When an N atom (in C6H16HfN2; bonded to 2 C and Hf) of reacted Hf(NEtMe)4 (split into C6H16HfN2 (on O and Si) and 2 × C3H8N (on Si)) on dried amorphous SiO2 surface with strained, exposed Si and a free OH density of 1.4 nm⁻² (0.69 nm⁻² coverage) is calculated with HSE06 ΔSCF on r²SCAN+rVV10 geometries (remark: its lab check passed, but had no case like this; one small patch, and a learned potential made the glass; the surface is metastable, as it has a lower form; other products may be lower), the N 1s core ionization energy (relative to the vacuum level of the surface with no adsorbate, calibrated using one experimental peak) is 403.28 eV. When a surface N atom (bonded to 3 H and Si; donating an H bond to N; 0.9 Å below the adsorbate-free surface's top heavy atom) beside reacted MeSO3H (split into CH3O3S (on Si) and H (on N)) on amorphous Si3N4 with 4.3 NH2 and 4.3 NH per nm² (coverage 0.86 per nm²) is calculated with r²SCAN ΔSCF on r²SCAN+rVV10 geometries (remark: its lab check passed, but had no case like this; one small patch, and a learned potential made the glass; the surface is metastable, as it has a lower form; other products may be lower), the N 1s core ionization energy (relative to the vacuum level of the surface with no adsorbate, calibrated using one experimental peak) is 405.55 eV, the N 1s binding energy shift relative to the substrate peak is 4.53 eV, the ΔBE_initial(N 1s) vs. substrate peak is 3.34 eV and the core-hole screening contribution to the N 1s BE shift relative to the substrate signal is 1.19 eV.